When (V_O + Cl) near the interface of amorphous SiO2 with overlying orthorhombic HfO2(100) (0.7 Å from interface 1, on the orthorhombic HfO2 side) is calculated with hybrid DFT (HSE06) (remark: one site in one model; a metastable level; this method missed its lab check), the defect charge transition energy (+1/0) above the valence band edge of orthorhombic HfO2 is 5.59 eV and the defect charge transition energy (0/-1) above the valence band edge of orthorhombic HfO2 is 5.42 eV.